DFT results

- tetragonal SrB2C2 in I4/mcm, #140, (101)-oriented surface, 8.9 Å film: HISS E_vac − E_CBM 2.8 eV
- rhombohedral InGa3P3As in R3m, #160, (11-20)-oriented surface, 4.0 Å film: r2SCAN theoretical minimum direct band gap 2.228 eV
- VCo3Ga2 in P4/mmm, (110) surface, 11.4 Å film: HSE06 (remark: doubtful: it includes the strain energy of another functional's geometry) surface energy σ 2.0 J/m2
- monoclinic Sr2CuP2O8 in C2/m, #12, (001)-oriented surface, 12.6 Å film: r2SCAN (remark: not the ground state) ionization potential (IP) 5.9 eV
- triclinic Cu4Zn2Si2TeSe7 in P1, #1: HSE06 theoretical VBM–CBM gap 1.4 eV
- orthorhombic CdHg3S4 in Pmn21, #31, Bi_Cd, 1 in 4: r2SCAN theoretical max. energy gap near EF 0.718 eV, theoretical E_gap (HOMO-LUMO) 0.000 eV
- Ta2MoAlN2 in P21/m, neutral Al-on-Ta antisite (site 2 of 2), 24-atom cell, from the pure elements: optB88-vdW (remark: doubtful: it includes the strain energy of another functional's geometry) E_form -0.1 eV
- Cd2Hg8S5Se5 in Cm, Sb substituting for Se (site 2 of 5), 10% Sb: PBEsol (remark: doubtful) M_tot per cell 0.105 μB, largest atomic spin magnetic moment 0.026 μB